PBEsol predicts that P substituting for Cu at the Σ5 (310)[001] symmetric tilt grain boundary in θ-CuAl₂ (one segregated atom for every 0.91 nm² of boundary) (remark: not checked against measurements) has a solute-induced change in the work of separation per solute atom in the Rice-Wang model, solute staying where cleavage leaves it (negative = embrittling) of -0.64 eV.